Simulation summary

1. ZnCd2S2Se (010) surface (Imm2), 12.2 Å thick film: SCAN CBM depth below vacuum 4.11 eV
2. Sn2Cu3Ag3 (Pmm2), point defect Cd_Ag (site 1 of 2), 16.7% Cd-doped, at a (100) biaxial strain of -0.75% (ordered structure's axes): LDA DOS within ~0.4 eV of E_F 0.247 states/eV per atom